DFT results

Task: estimate the r2SCAN meta-GGA result for HfPd9Sb2 (P4/mmm).
Answer: color coordinate L* 82, color coordinate a* -2, CIE 1976 b* coordinate 4 and metric chroma C*ab 4

Task: estimate the r2SCAN meta-GGA result for Rh5Mo4Mg (P4/mmm).
Answer: color coordinate L* 85, color coordinate a* 0.00, CIE 1976 b* coordinate 1 and metric chroma C*ab 1

Task: estimate the r2SCAN meta-GGA result for Al3Au4AgCa2 (P-4m2).
Answer: color coordinate L* 90, color coordinate a* -2, CIE 1976 b* coordinate 5 and metric chroma C*ab 5

Q: What does r2SCAN meta-GGA give for Ga3Pt3Ni2 (P63/mcm)?
A: The color coordinate L* is 77, the color coordinate a* is 4, the CIE 1976 b* coordinate is 6 and the metric chroma C*ab is 8.

Q: What does r2SCAN meta-GGA give for MgPtAl (Pnma)?
A: The color coordinate L* is 87, the color coordinate a* is 1, the CIE 1976 b* coordinate is 9 and the metric chroma C*ab is 9.

Task: estimate the r2SCAN meta-GGA result for AlMo2 (P-3m1).
Answer: color coordinate L* 79, color coordinate a* -3, CIE 1976 b* coordinate -5 and metric chroma C*ab 6

Q: What does r2SCAN meta-GGA give for RuCoMn6 (Cmmm)?
A: The color coordinate L* is 80, the color coordinate a* is 0.00, the CIE 1976 b* coordinate is -1 and the metric chroma C*ab is 1.

Task: estimate the r2SCAN meta-GGA result for BaIr2 (P6/mmm).
Answer: color coordinate L* 74, color coordinate a* -3, CIE 1976 b* coordinate 1 and metric chroma C*ab 3

Task: estimate the r²SCAN+rVV10 result for La4SbSe2S (Imma).
Answer: color coordinate L* 53, color coordinate a* -7, CIE 1976 b* coordinate -8 and metric chroma C*ab 11

Task: estimate the r2SCAN meta-GGA result for Al2AgMgY4 (R-3m).
Answer: color coordinate L* 78, color coordinate a* 3, CIE 1976 b* coordinate 0.00 and metric chroma C*ab 3

Q: What does r2SCAN meta-GGA give for NiIn3 (Cmcm)?
A: The color coordinate L* is 86, the color coordinate a* is 2, the CIE 1976 b* coordinate is 1 and the metric chroma C*ab is 2.

Q: What does r2SCAN meta-GGA give for Mg6Rh2Pt (P42/mnm)?
A: The color coordinate L* is 78, the color coordinate a* is 2, the CIE 1976 b* coordinate is 3 and the metric chroma C*ab is 3.

Q: What does r2SCAN meta-GGA give for Al5Mg7Sr (Imm2)?
A: The color coordinate L* is 91, the color coordinate a* is 0.00, the CIE 1976 b* coordinate is 0.00 and the metric chroma C*ab is 0.00.

Task: estimate the r2SCAN meta-GGA result for Zn7Cu4La3 (C2/m).
Answer: color coordinate L* 83, color coordinate a* 0.00, CIE 1976 b* coordinate 2 and metric chroma C*ab 2

Task: estimate the r2SCAN meta-GGA result for La2Cu4AgGa3 (P-4m2).
Answer: color coordinate L* 80, color coordinate a* 4, CIE 1976 b* coordinate 7 and metric chroma C*ab 9

Task: estimate the r2SCAN meta-GGA result for Al2Rh3Mg (P4/mmm).
Answer: color coordinate L* 77, color coordinate a* 0.00, CIE 1976 b* coordinate 3 and metric chroma C*ab 3